Relaxed structures from a DFT study of F on O's site next to Zr on La's site in La2O3 (P-3m1); on the O site with 6 La at a mean 2.73 Å

They can include metastable forms, forms that only their symmetry keeps from distorting, and reference structures, such as a clean host or a free molecule. Many lattices were held, and may come from another functional. Learned potentials proposed many of the starting structures, and made any amorphous part.

A supercell with the defect (1 F, 47 La, 71 O and 1 Zr atoms, charge -1, net moment 1 μB), relaxed in HSE06:
120
Lattice="0 13.6321 0 11.8057 -6.816 0 0 -6.816 -12.254" pbc="T T T"
O 0.002 0.088 -12.161
O 1.958 3.414 -12.239
F 0.179 6.644 -12.157
O 9.863 -9.965 -12.072
O 3.938 -6.883 -12.149
O 5.792 -3.49 -12.148
O 3.809 -0.056 -12.135
La 7.821 -4.521 -10.757
La 5.75 -1.224 -10.778
La 9.844 -1.136 -10.756
La 3.976 2.21 -10.756
La 7.975 2.336 -10.819
La 11.803 -11.252 -10.721
La 5.915 -7.963 -10.722
La 9.851 -7.91 -10.724
La 3.915 -4.612 -10.747
La 1.931 -1.085 -10.721
La 0.015 2.291 -10.722
La 2.068 5.618 -10.68
O 7.849 -2.204 -10.215
O 5.988 1.081 -10.25
O 7.878 -9.064 -10.055
O 1.911 -5.729 -10.089
O 5.904 -5.701 -10.071
O 9.819 -5.582 -10.074
O 3.856 -2.32 -10.082
O 9.91 1.137 -10.108
O 3.996 4.475 -10.058
O 0.006 4.585 -10.068
O 11.804 -9.051 -10.004
O 1.978 1.167 -10.042
O 5.847 -1.161 -8.38
O 7.894 2.261 -8.384
O 5.913 -7.957 -8.288
O 3.907 -4.58 -8.323
O 0.017 -4.511 -8.288
O 7.832 -4.5 -8.335
O 1.963 -1.117 -8.264
O 9.808 -1.136 -8.348
O 3.993 2.219 -8.328
O 0.018 2.299 -8.269
O 2.02 5.631 -8.264
O 9.828 -7.896 -8.248
La 9.826 -5.607 -7.653
La 7.839 -2.253 -7.673
La 5.955 1.115 -7.704
La 9.855 1.152 -7.679
La 11.783 -9.056 -7.603
La 5.875 -5.686 -7.634
La 3.913 -2.305 -7.642
La 11.777 -2.239 -7.648
La 1.994 1.139 -7.625
La 4.007 4.501 -7.595
La 7.877 4.514 -7.649
La 1.959 7.917 -7.646
O 5.855 -3.382 -6.176
O 9.773 -3.36 -6.221
O 7.809 -0.011 -6.197
O 11.771 -0.011 -6.2
O 5.952 3.347 -6.206
O 9.805 3.365 -6.203
O 7.835 -6.761 -6.092
O 1.986 -3.44 -6.112
O 0.02 0.019 -6.114
O 3.95 -0.04 -6.107
O 2.051 3.365 -6.076
O 3.989 6.842 -6.137
La 9.795 -7.883 -4.625
La 3.881 -4.556 -4.598
La 7.863 -4.573 -4.621
La 1.956 -1.178 -4.609
La 9.797 -1.151 -4.628
La 5.86 -1.129 -4.613
La 11.799 2.227 -4.641
La 0.078 2.261 -4.587
La 3.909 2.283 -4.559
La 7.856 2.253 -4.623
La 1.984 5.575 -4.547
La 6.015 5.781 -4.504
O 9.91 -5.594 -4.04
O 7.837 -2.252 -3.973
O 11.714 -2.288 -4.005
O 1.971 1.04 -3.953
O 9.823 1.124 -3.98
O 7.908 4.459 -3.98
O 11.784 4.493 -4.008
O 1.953 7.89 -3.969
O 3.924 -2.291 -3.923
O 5.905 1.144 -3.939
O 4.044 4.582 -3.94
O 5.83 8.056 -3.93
O 8.051 -4.427 -2.159
O 5.885 -1.109 -2.161
O 9.858 -1.117 -2.187
O 10.062 5.811 -2.173
O 0.012 9.042 -2.213
O 1.963 -1.141 -2.15
O 3.953 2.195 -2.126
O 7.89 2.319 -2.136
O 1.904 5.69 -2.137
O 3.942 9.062 -2.105
O 11.448 -4.823 -1.99
O 5.845 5.656 -1.979
Zr 9.509 -5.853 -1.912
La 11.767 -2.429 -1.565
La 1.904 1.191 -1.581
La 7.963 4.675 -1.604
La 6.033 7.975 -1.574
La 0.053 11.264 -1.565
La 3.946 -2.277 -1.509
La 7.879 -2.189 -1.517
La 9.841 1.139 -1.531
La 5.937 1.158 -1.51
La 3.843 4.481 -1.533
La 1.972 7.914 -1.51
O 8.323 7.051 -0.319
O 9.932 3.519 -0.067
O 6.006 -3.38 -0.048
O 7.89 0.037 -0.018
O 1.844 3.336 -0.01
